Calculated properties

Within r2SCAN+rVV10 on rescaled r2SCAN geometries, the bound Br–vacancy pair, with the vacancy on the Ni site, in Ni-Al compound Ni2Al3 [#164] (Br coordinated by 7 Al) (remark: not checked against measurements; the lowest interstitial has a host atom off its site, which may take a high barrier to reach) is found to have a binding energy Eb between the vacancy and the Br interstitial (zero-point vibrations omitted, positive if binding is favourable) of 1.49 eV and a zero-point-corrected vacancy binding energy E_bind of interstitial Br (ZPE from r2SCAN, positive when binding is favorable) of 1.49 eV.